Calculated properties

non-crystalline InGaZnO4, O atom (bonded to 1 In and 2 Ga at 1.86 to 2.33 Å), defect-free, quenched sample 8 by r²SCAN with semicore states (remark: such values missed their lab check; a learned potential made the glass) → oxygen-17 quadrupolar coupling C_Q 6.24 MHz
a-InGaZnO (In:Ga:Zn = 3:1:1), O atom (bonded to 2 In and 1 Ga; 3.03 Å from the defect) at an O vacancy (charge 0; the missing O was bonded to 2 In and 2 Zn; nearest metals In at 1.8 Å, Zn at 2.0 Å, Zn at 2.1 Å, In at 2.4 Å and Zn at 3.2 Å) by r²SCAN (remark: such values missed their lab check; a learned potential made the glass; the sign means little, as η is near 1) → oxygen-17 quadrupolar coupling C_Q 1.90 MHz, EFG asymmetry parameter η 0.95
a-InGaZnO (In:Ga:Zn = 5:1:6), O atom (bonded to 1 In and 3 Zn at 1.96 to 2.15 Å), defect-free, quenched sample 4 by r²SCAN (remark: such values missed their lab check; a learned potential made the glass) → oxygen-17 quadrupolar coupling C_Q -2.48 MHz, EFG asymmetry parameter η 0.80
amorphous In-Ga-Zn oxide (In:Ga:Zn = 1:3:6), O atom (bonded to 1 In, 1 Ga and 1 Zn at 1.87 to 2.20 Å), defect-free, quenched sample 2 by r²SCAN (remark: such values missed their lab check; a learned potential made the glass) → oxygen-17 quadrupolar coupling C_Q 4.16 MHz, EFG asymmetry parameter η 0.54